Calculated properties

When AuO₆ScSr₂ (space group #225) is calculated with PBEsol (remark: doubtful), the mean electron effective mass is 0.52 electron masses.